| formula | system | theory | remark | Bader charge of C (ground state) [e] | Bader charge of C (with the core hole, counting its charge) [e] | adsorbate's gain of Bader electrons with the core hole (which overstates the charge transfer) | range of the initial-state C 1s shifts over the like atoms (highest less lowest) [eV] |
|---|---|---|---|---|---|---|---|
| SiO2(101) (α-cristobalite, single SiOH: 4.9 nm⁻²) | C atom (in a molecule with no bond to the surface; bonded to 3 H and C; C-C 1.51 Å; one of 3 alike) of intact adsorbed Hf(NEtMe)4, coverage 0.61 per nm² | r2SCAN on r2SCAN+rVV10 geometries | at best metastable, as a reacted form is lower | -0.02 | -1.12 | 0.05 | 0.22 |